DFT results

rhombohedral Ba₇Hf(BO₃)₆ (R3̄, No. 148), temperature: 300 / r2SCAN / LTC in the direction of easiest heat flow at 300 K from the phonon Boltzmann equation at the r2SCAN level: 1.23 W/m·K / direction-averaged phonon thermal conductivity of the isotopically pure crystal at 300 K from the Boltzmann transport equation with r2SCAN: 1.12 W/m·K / r2SCAN BTE 4ph share of heat-carrying phonon scattering at T = 300 K: 13.5 % / phonon MFP at 50% of cumulative κL at 300 K from the Boltzmann transport equation with r2SCAN: 15.7 nm / aa component of the lattice thermal conductivity tensor at 300 K (BTE with r2SCAN force constants): 1.05 W/m·K / lattice contribution to the thermal conductivity along b at 300 K (Boltzmann transport, r2SCAN meta-GGA): 1.05 W/m·K
tetragonal AuInSiTe₄ (I4̄, No. 82), temperature: 300 / r2SCAN / LTC in the direction of easiest heat flow at 300 K from the phonon Boltzmann equation at the r2SCAN level: 0.97 W/m·K / direction-averaged phonon thermal conductivity of the isotopically pure crystal at 300 K from the Boltzmann transport equation with r2SCAN: 0.91 W/m·K / r2SCAN BTE 4ph share of heat-carrying phonon scattering at T = 300 K: 17.1 % / phonon MFP at 50% of cumulative κL at 300 K from the Boltzmann transport equation with r2SCAN: 48.5 nm / aa component of the lattice thermal conductivity tensor at 300 K (BTE with r2SCAN force constants): 0.97 W/m·K / lattice contribution to the thermal conductivity along b at 300 K (Boltzmann transport, r2SCAN meta-GGA): 0.97 W/m·K
orthorhombic ordered Hf₀.₅Zr₀.₅O₂ (Pmma, No. 51), temperature: 300 / r2SCAN / LTC in the direction of easiest heat flow at 300 K from the phonon Boltzmann equation at the r2SCAN level: 16.71 W/m·K / direction-averaged phonon thermal conductivity of the isotopically pure crystal at 300 K from the Boltzmann transport equation with r2SCAN: 13.14 W/m·K / r2SCAN BTE 4ph share of heat-carrying phonon scattering at T = 300 K: 9.2 % / phonon MFP at 50% of cumulative κL at 300 K from the Boltzmann transport equation with r2SCAN: 35.0 nm / aa component of the lattice thermal conductivity tensor at 300 K (BTE with r2SCAN force constants): 16.71 W/m·K / lattice contribution to the thermal conductivity along b at 300 K (Boltzmann transport, r2SCAN meta-GGA): 16.19 W/m·K
orthorhombic YGeSbTe₄ (Pnma, No. 62), temperature: 300 / r2SCAN+rVV10 / LTC in the direction of easiest heat flow at 300 K from the phonon Boltzmann equation at the r2SCAN level: 1.46 W/m·K / direction-averaged phonon thermal conductivity of the isotopically pure crystal at 300 K from the Boltzmann transport equation with r2SCAN: 0.96 W/m·K / r2SCAN BTE 4ph share of heat-carrying phonon scattering at T = 300 K: 11.0 % / phonon MFP at 50% of cumulative κL at 300 K from the Boltzmann transport equation with r2SCAN: 13.7 nm / aa component of the lattice thermal conductivity tensor at 300 K (BTE with r2SCAN force constants): 0.65 W/m·K / lattice contribution to the thermal conductivity along b at 300 K (Boltzmann transport, r2SCAN meta-GGA): 1.46 W/m·K
BaThP2 (R-3m), temperature: 300 / r2SCAN / LTC in the direction of easiest heat flow at 300 K from the phonon Boltzmann equation at the r2SCAN level: 7.60 W/m·K / direction-averaged phonon thermal conductivity of the isotopically pure crystal at 300 K from the Boltzmann transport equation with r2SCAN: 7.01 W/m·K / r2SCAN BTE 4ph share of heat-carrying phonon scattering at T = 300 K: 5.9 % / phonon MFP at 50% of cumulative κL at 300 K from the Boltzmann transport equation with r2SCAN: 73.3 nm / aa component of the lattice thermal conductivity tensor at 300 K (BTE with r2SCAN force constants): 7.60 W/m·K / lattice contribution to the thermal conductivity along b at 300 K (Boltzmann transport, r2SCAN meta-GGA): 7.60 W/m·K
cubic magnesium polonide (MgPo) (F4̄3m, No. 216) / r2SCAN+rVV10 / LTC in the direction of easiest heat flow at 300 K from the phonon Boltzmann equation at the r2SCAN level: 8.27 W/m·K
MnGeN2 (I-42d), temperature: 300 / r2SCAN (remark: without scattering by spins) / LTC in the direction of easiest heat flow at 300 K from the phonon Boltzmann equation at the r2SCAN level: 64.84 W/m·K / direction-averaged phonon thermal conductivity of the isotopically pure crystal at 300 K from the Boltzmann transport equation with r2SCAN: 56.64 W/m·K / aa component of the lattice thermal conductivity tensor at 300 K (BTE with r2SCAN force constants): 49.17 W/m·K / lattice contribution to the thermal conductivity along b at 300 K (Boltzmann transport, r2SCAN meta-GGA): 49.17 W/m·K / c-axis lattice thermal conductivity at 300 K from the Boltzmann transport equation with r2SCAN: 64.84 W/m·K
Au3TaTe4 (P-43m), temperature: 300 / r2SCAN+rVV10 / LTC in the direction of easiest heat flow at 300 K from the phonon Boltzmann equation at the r2SCAN level: 1.82 W/m·K / direction-averaged phonon thermal conductivity of the isotopically pure crystal at 300 K from the Boltzmann transport equation with r2SCAN: 1.82 W/m·K / r2SCAN BTE 4ph share of heat-carrying phonon scattering at T = 300 K: 20.9 % / phonon MFP at 50% of cumulative κL at 300 K from the Boltzmann transport equation with r2SCAN: 89.8 nm / aa component of the lattice thermal conductivity tensor at 300 K (BTE with r2SCAN force constants): 1.82 W/m·K / lattice contribution to the thermal conductivity along b at 300 K (Boltzmann transport, r2SCAN meta-GGA): 1.82 W/m·K